Computed values

Crystal & Case & Method & Result \\
\hline
subsurface interstitial H under the Pd(111) surface & the most weakly bound atom of an adsorbed layer of 15.1 H atoms/nm² (9 per cell), with the others left on the surface, most stable site 2.15 to 4.3 Å deep & rev-vdW-DF2 & height of H relative to the top atomic plane of the clean surface -3.35 Å; nearest-neighbor H–Pd distance 1.97 Å; distance from H to its nearest H neighbor in the adlayer 4.59 Å; QTAIM charge of H -0.01 e \\
the transition state for diffusion of H into the Mo(111) surface & the most weakly bound atom of an adsorbed layer of 9.7 H atoms/nm² (5 per cell), with the others left on the surface, between its most stable site up to 2.15 Å deep and that 2.15 to 4.3 Å deep & rev-vdW-DF2 & height of H relative to the top atomic plane of the clean surface -4.61 Å; nearest-neighbor H–Mo distance 1.77 Å; distance from H to its nearest H neighbor in the adlayer 5.20 Å; QTAIM charge of H -0.48 e \\
interstitial H in the subsurface of Si/Ti-terminated TiSi(210) & axes b < c < a, the most weakly bound atom of an adsorbed layer of 10.3 H atoms/nm² (10 per cell), with the others left on the surface, most stable site 2.15 to 4.3 Å deep & rev-vdW-DF2 & height of H relative to the top atomic plane of the clean surface -4.15 Å; nearest-neighbor H–Ti distance 1.95 Å; distance from H to its nearest H neighbor in the adlayer 4.66 Å; QTAIM charge of H -0.52 e \\